Calculated properties

an O vacancy with added H near the interface of amorphous SiO2 on monolayer MoS2, 1.8 Å into the amorphous SiO2 from interface 1
functional: r²SCAN+rVV10
remark: one site in one model; one charge is only metastable; the passivant doesn't stay bonded at the defect; includes a wider rearrangement of the stack; an unsure charge correction; the same calculation in HSE06 missed its lab check
E$_{t}$ − E$_{V}$ (+3/+1, ML MoS$_{2}$): -0.87 eV